## N2OZr2 (I4/mmm, no. 139)
WC results
V/N: 17.6 Å³/atom

## GeHf (P63/mmc, no. 194), started as NiAs type
RPA@r2SCAN results
energy relative to the Fm-3m phase: 70.73 meV/atom

## ordered In0.5Ga0.5Se0.5Te0.5 (P3m1, no. 156)
r2SCAN+D3(BJ) results
harmonic average of the effective mass of holes over crystal directions: 0.231 m_0

## AlCa2O6Ta (Fm-3m, no. 225)
r2SCAN+D3(BJ) results
direction-averaged optical dielectric constant: 4.026
polarization-averaged long-wavelength refractive index: 2.006
refractive index difference n_e − n_o: 0.000